Calculated properties

CdGe4Te4Se [P3m1] was studied in r²SCANh, where its total magnetic moment per atom equals 0.00 μB per atom.

Within HSE06+D3, Na5CuSb2 [Pmma] is found to have a total magnetic moment per atom of 0.00 μB per atom.

Within r²SCAN, Ca2FeNiH6 [Fm-3m] is found to have a total magnetic moment per atom of 0.00 μB per atom.

HgZnSnS4 [I-4] was studied in r²SCAN+rVV10, where its total magnetic moment per atom equals 0.00 μB per atom.

Ho3Tm [P-6m2] was studied in r²SCAN (remark: 4f moments left out), where its total magnetic moment per atom equals 0.00 μB per atom.

Within r²SCAN+U+rVV10, Ni(OH)2 [P-3m1] is found to have a total magnetic moment per atom of 0.00 μB per atom.

SnSbTe3 [R-3] was studied in HSE06, where its total magnetic moment per atom equals 0.00 μB per atom.

Within r²SCAN+U, Cs7Cu7O12(O2)2 [Cmcm] is found to have a total magnetic moment per atom of 0.00 μB per atom.

Within r²SCAN, Mg3Cd5SbN [P4mm] is found to have a total magnetic moment per atom of 0.00 μB per atom.

NiPtO3 [R3c] was studied in HSE06, where its total magnetic moment per atom equals 0.00 μB per atom.

Within r²SCAN+rVV10, Hg3Se2S [C2] is found to have a total magnetic moment per atom of 0.00 μB per atom.

Within HSE06, Cs3CdGaO4 [P2_12_12_1] is found to have a total magnetic moment per atom of 0.00 μB per atom.

Within r²SCAN+rVV10, In2GeSe [I-42d] is found to have a total magnetic moment per atom of 0.00 μB per atom.

Within r²SCAN, vanadyl trifluoride [P2_1/c] is found to have a total magnetic moment per atom of 0.00 μB per atom.

Ca2OBr2 [P2_1/c] was studied in r²SCAN, where its total magnetic moment per atom equals 0.00 μB per atom.

Hf2As3Se [P4mm] was studied in r²SCAN+rVV10, where its total magnetic moment per atom equals 0.00 μB per atom.

Within r²SCAN, VW6O12 [R-3] is found to have a total magnetic moment per atom of 0.00 μB per atom.

Within r²SCAN, orthorhombic perovskite CaCoO3 is found to have a total magnetic moment per atom of 0.00 μB per atom.

PbSc3Te6 [C2/m] was studied in PBEsol, where its total magnetic moment per atom equals 0.00 μB per atom.

AgGaAl2 [R-3m] was studied in r²SCAN+rVV10, where its total magnetic moment per atom equals 0.00 μB per atom.

Within PBEsol, RhPdP [F-43m] is found to have a total magnetic moment per atom of 0.00 μB per atom.

ScNb3O6 [P-62m] was studied in r²SCANh, where its total magnetic moment per atom equals 0.00 μB per atom.

Within r²SCAN+rVV10, Be4SeS3 [P-43m] is found to have a total magnetic moment per atom of 0.00 μB per atom.

Cs5NiO4 [Pbca] was studied in r²SCAN+U (remark: the magnetic order is undecided), where its total magnetic moment per atom equals 0.00 μB per atom.